Calculated properties

SevenNet-l3i5 (machine-learned potential) gives Na2AgSbBr6 in Fm-3m a formation energy of -0.89 eV per atom. DFT (PBEsol) gives K₂TaVO₆ in Amm2 (biaxial ε∥ = -0.75%, (001) plane) a volume of 12.2 Å³ per atom. DFT (PBE) predicts that Sr₂TiRuO₆ in P4/mmm has a formation energy of -2.48 eV per atom. DFT (PBEsol) predicts that BiOF in R-3m (-3.6% biaxial strain in the (0001) plane) has an energy relative to the unstrained cell of 22.70 meV/atom and a mean in-plane stress, positive in tension of -6.529 GPa.